Simulation summary

monoclinic Ti (titanium) (space group C2/m); DFT (PBEsol); density of states within about 0.4 eV of the Fermi energy: 1.425 states/eV per atom